Computed values

compound & symmetry & system & functional & theoretical band gap [eV] & experimental value \\
\hline
ordered CuGa$_{0.5}$Al$_{0.5}$Se$_{2}$ & No. 121 & - & HSE06 & 1.37 & CuGa0.5Al0.5Se2 (alloy): band gap 2.21 eV (single crystal, 10 K, from A exciton series, wavelength-modulated reflectivity) \\
ordered Al$_{0.75}$Ga$_{0.25}$O & No. 1 & +2.4% uniaxial strain along [001], other dimensions held & HSE12 & 3.66 & - \\
Nb2B & R3m & - & LDA & 0.00 & - \\
CuGaCl$_{4}$ & No. 82 & - & Hartree-Fock & 12.67 & - \\
WTaNbRu$_{3}$ & No. 99 & - & HSE06 & 0.00 & - \\
YLuCo$_{2}$C$_{2}$ & No. 69 & - & HSE06 & 0.00 & - \\
CsRbTeF$_{6}$ & No. 143 & +1% biaxial strain in the (0001) plane, other dimensions held & HSE06 & 6.27 & - \\
ZrTi$_{2}$O & No. 65 & - & HSEsol & 0.00 & - \\
B$_{2}$AsSb & No. 160 & -3% uniaxial strain along [1-100] & GW (G₀W₀@HSE06) & 0.88 & - \\
InAl4PAs4 & Cm & - & HSE06 & 2.02 & - \\
2H-CuAlO$_{2}$ & No. 194 & -4.5% uniaxial strain along [1-100] & DD-RSH-CAM & 4.22 & - \\
Pt4NbV3 & I4/mmm & - & HSE06 & 0.00 & - \\
ordered Cs$_{0.25}$Rb$_{0.75}$Sr$_{0.5}$Ca$_{0.5}$As & No. 42 & at 0.5 GPa & HSE06 & 1.78 & - \\
ordered GaP$_{0.875}$As$_{0.125}$ & No. 156 & - & PBEsol & 0.98 & - \\
AgCuAl & No. 9 & - & HSE06 & 0.00 & - \\
ordered Ga$_{0.6}$Al$_{0.4}$As & No. 119 & on the lattice of Ga3Al2P5 & DSH & 1.93 & Ga0.6Al0.4As (alloy, F-43m): band gap 1.92 eV (film, 296 K, band-edge photoluminescence peak energy, composition by AES) \\
RbH$_{2}$SeI & No. 51 & - & PBEsol+SOC & 3.26 & - \\
In$_{6}$P$_{5}$As & No. 115 & - & HSE06 & 1.19 & - \\
CuAlHf$_{2}$O$_{6}$ & No. 146 & at 8 GPa & HSE06 & 3.48 & - \\
BaO$_{3}$ & No. 41 & at 5 GPa & HSE06 & 4.77 & - \\
Ta$_{2}$MoCu$_{6}$Al$_{3}$ & No. 65 & - & LDA (VWN) & 0.00 & - \\
BaAu2GaGe & F222 & - & HSE12s & 0.00 & - \\
Zn2SnGeO6 & R3 & - & evGW0@r²SCAN & 4.25 & - \\
ZrSn$_{2}$Se$_{6}$ & No. 148 & - & sX-LDA & 0.45 & - \\